DFT results

[a photodiode's simulation (drift-diffusion, with G0W0's gap and AMSET on r²SCAN's bands)] monoclinic Pd₂P₃S [#15], wavelength: 630, thickness: 500, diameter: 5, bias: 0, gap: G0W0, bands: semilocal: quantum efficiency η at λ = 630 nm = 100 %